Computed values

Task: estimate the r²SCAN+rVV10 with HSE06 band edges result for the point defect Mg_Na in InTm₂Na₃Se₆ (space group C2/m, no. 12) (4g (0, 0.33, 0), in the defect's most favourable growth limit).
Answer: midgap formation energy 0.12 eV